First-principles data

| Formula | Space group | Case | Functional | DOS within ~0.4 eV of EF [states/eV per atom] | DOS spin polarization near EF [%] | Total spin magnetic moment of the cell [Bohr magnetons] | Maximum spin magnetic moment on a single atom [Bohr magnetons] |
|---|---|---|---|---|---|---|---|
| HfVH4 | R-3m, No. 166 | neutral Hf antisite on the vanadium site (Hf(V)), periodic cell with 24 atoms | r²SCAN | 0.287 | 12.78 | 5.673 | 1.721 |